Computed values

BiCrS3 [#11]
functional: r2SCAN+rVV10
net magnetization: 0.60 μB per atom

FeSO4 [Pnma]
functional: r2SCAN+U
net magnetization: 0.00 μB per atom

CrSbTe4 [C2/m]
functional: r2SCAN+rVV10
net magnetization: 0.00 μB per atom

Nb7S12 [C2/m]
functional: r2SCAN+rVV10
net magnetization: 0.00 μB per atom

CaFeO3 [#62]
functional: r2SCAN+U
net magnetization: 0.80 μB per atom

Ca3Mo2O7 [#9]
functional: r2SCAN+U
net magnetization: 0.00 μB per atom

GaCrNbO6 [#102]
functional: DFT-r2SCAN
net magnetization: 0.22 μB per atom

W4O10(PO4) [#19]
functional: r2SCAN+U
net magnetization: 0.05 μB per atom

Fe2As [#129]
functional: DFT-r2SCAN
net magnetization: 0.00 μB per atom

BiNiTeO6 [#163]
functional: r2SCAN+U
net magnetization: 0.11 μB per atom

Gd2GeO5 [#14]
functional: DFT-r2SCAN
net magnetization: 0.00 μB per atom

Y6PdTe2 [#62]
functional: r2SCAN+rVV10
net magnetization: 0.03 μB per atom

V4O9 [#62]
functional: DFT-r2SCAN
net magnetization: 0.15 μB per atom

rhombohedral CoZrF6 [#148]
functional: r2SCAN+U
net magnetization: 0.00 μB per atom

face-centered cubic Co
functional: DFT-r2SCAN
net magnetization: 1.84 μB per atom
expt.: saturation moment per atom = 1.75 μB (fcc)

Eu3NbO6 [#14]
functional: DFT-r2SCAN
net magnetization: 2.00 μB per atom

albertiniite (FeSO3·3H2O)
functional: r2SCAN+U+rVV10
net magnetization: 0.00 μB per atom

tetragonal CeC2 [#139]
functional: DFT-r2SCAN
net magnetization: 0.00 μB per atom

LiMnFeF6 [#150]
functional: r2SCAN+U
net magnetization: 0.00 μB per atom

Hg2NpO4 [P-1]
functional: r2SCAN+rVV10
net magnetization: 0.00 μB per atom

Ag(AsF6)F [#62]
functional: DFT-r2SCAN
net magnetization: 0.00 μB per atom

olivine Mn2GeS4
functional: DFT-r2SCAN
net magnetization: 0.00 μB per atom

Ce3ScO4Br4 [Amm2]
functional: r2SCAN+rVV10
net magnetization: 0.00 μB per atom

Gd2SiI2 [#164]
functional: r2SCAN+rVV10
net magnetization: 0.00 μB per atom